Computed values

cubic Y2O3 [Ia-3], Ca on Y's site next to N on O's site, charge +1, spin 1/2, on the Y site with 6 O at a mean 2.28 Å, about C1 symmetry, nucleus: Y with 6 O at 2.18 to 2.52 Å, 3.36 Å from the atom with the most spin by r2SCAN on HSE06 geometries (remark: the isotropic part lacks core polarization) → isotropic hyperfine constant a of yttrium-89 -6.86 MHz, anisotropic ⁸⁹Y hyperfine parameter b (A∥ = a + 2b) -1.04 MHz
baddeleyite (ZrO2), Hf_Zr-Y_Zr, charge +1, spin 1, about C1 symmetry, nucleus: Y with 7 O at 2.17 to 2.37 Å, part of the defect, 2.37 Å from the atom with the most spin by PBEsol on HSE06 geometries (remark: the isotropic part lacks core polarization) → isotropic hyperfine constant a of yttrium-89 2.21 MHz, anisotropic ⁸⁹Y hyperfine parameter b (A∥ = a + 2b) -0.21 MHz
HfZrO4 [Pc], F on O's site next to Y on Hf's site, polar orthorhombic phase, Hf and Zr in alternate (001) planes, charge -1, spin 1/2, on the O site with 1 Hf and 2 Zr at a mean 2.11 Å, about C1 symmetry, nucleus: Y with 7 O at 2.15 to 3.00 Å and 1 F at 2.32 Å, part of the defect, 3.9 Å from the atom with the most spin by r2SCAN on HSE06 geometries (remark: hardly checked against measurements for such a metal; this charge is never the stable one; the isotropic part lacks core polarization) → isotropic hyperfine constant a of yttrium-89 0.10 MHz, anisotropic ⁸⁹Y hyperfine parameter b (A∥ = a + 2b) -0.07 MHz